Calculated properties

At the PBEsol level, a delafossite CuSmO<sub>2</sub>(11-20) slab (d<sub>slab</sub> = 3.6 Å) shows an average distance from each atom to its closest neighbor of 1.872 Å, a slab thickness between the outermost nuclei of 1.716 Å and a shortest nearest-neighbor distance of 1.767 Å. At the PBEsol level, the (0001) surface of Mn3Sn (space group P63/mmc) (8.5 Å film) shows an average distance from each atom to its closest neighbor of 2.522 Å, a slab thickness between the outermost nuclei of 6.942 Å and a shortest nearest-neighbor distance of 2.434 Å. At the r²SCAN level, the (001) surface of LaZr8 (space group I4/mmm) (6.8 Å film) shows an average distance from each atom to its closest neighbor of 3.093 Å, a slab thickness between the outermost nuclei of 5.467 Å and a shortest nearest-neighbor distance of 3.043 Å. According to r²SCAN, an AlAu<sub>2</sub>(110) slab (space group Fm-3m) (d<sub>slab</sub> = 17.0 Å) has an average distance from each atom to its closest neighbor of 2.593 Å, a slab thickness between the outermost nuclei of 14.87 Å and a shortest nearest-neighbor distance of 2.561 Å.